DFT results

With DD-PBE0 on HSE06 geometries, we obtain for a Mn dopant on a Mg site (Mn(Mg)) in magnesium oxide (charge state 0, S = 5/2, approximately O_h symmetry) a total spin population on the Mg atoms of 0.02 electrons, a total spin population on the Mn atoms of 4.62 electrons and a total spin population on the O atoms of 0.36 electrons.

With r²SCAN ΔSCF on r²SCAN+rVV10 geometries, we obtain for an N atom (bonded to 2 C, and to Ga of the surface) of intact adsorbed pyridine on clean GaN(10-10) (adsorbate coverage of 1.01 per nm²) (remark: not checked against measurements; less sure, as electrons probably drifted into a level that the hole pulls down) a core-level binding-energy shift of N 1s with respect to N bonded to 2 C in pyridine vapor of 0.95 eV and a final-state (screening) part of the N 1s shift (relative to N bonded to 2 C in gaseous pyridine) of -1.77 eV.